Simulation summary

formula, case, theory, remark, quadrupole coupling C_Q of ¹⁷O [MHz], field-gradient asymmetry η
InGaZnO4 in a low-density amorphous state at 5.53 g/cm³, "O atom (bonded to 1 In, 1 Ga and 1 Zn; 3.09 Å from the defect) at an O vacancy holding one H (charge +1; as H on metal; the missing O was bonded to 1 In, 1 Ga and 2 Zn; nearest metals Ga at 1.9 Å, Zn at 2.0 Å, In at 2.3 Å, Zn at 2.6 Å and Ga at 3.5 Å)", DFT-r2SCAN, such values missed their lab check; a learned potential made the glass, 5.05, 0.45